compound  symmetry  case  theory  remark  result
CuGaF4  R-3m  -  DFT-PBE  doubtful  D(E) averaged from about 0.2 eV below to about 0.2 eV above E_F 0.317 states/eV per atom; spin polarisation of the electronic states near the Fermi level -67.81 %
Fe2CoNi  R3m  -  DFT-PBE  -  D(E) averaged from about 0.2 eV below to about 0.2 eV above E_F 1.151 states/eV per atom; mean carrier speed at the Fermi energy 2.344 10⁵ m/s; spin polarisation of the electronic states near the Fermi level -67.39 %; highest spin magnetic moment among all atomic sites 2.535 μB
NbN  Fm-3m  -  optB88-vdW  doubtful  D(E) averaged from about 0.2 eV below to about 0.2 eV above E_F 0.472 states/eV per atom
HfZr2TiSi4  Pm  +2% biaxial strain in the (001) plane  WC  -  D(E) averaged from about 0.2 eV below to about 0.2 eV above E_F 0.284 states/eV per atom
TiAs  Fm-3m  -  DFT-PBE  -  D(E) averaged from about 0.2 eV below to about 0.2 eV above E_F 0.791 states/eV per atom; mean carrier speed at the Fermi energy 4.319 10⁵ m/s; total energy with respect to the P63/mmc structure 99.94 meV/atom
EuTe  Fm-3m  +1% uniaxial strain along [111]  DFT-PBE  doubtful  D(E) averaged from about 0.2 eV below to about 0.2 eV above E_F 0.590 states/eV per atom; spin polarisation of the electronic states near the Fermi level 83.73 %
Na2TaBiO6  P4/mmm  +2% uniaxial strain along [100]  DFT-PBE  doubtful  D(E) averaged from about 0.2 eV below to about 0.2 eV above E_F 0.165 states/eV per atom
TiMoAl6  Cmmm  -  DFT-r2SCAN  -  D(E) averaged from about 0.2 eV below to about 0.2 eV above E_F 0.223 states/eV per atom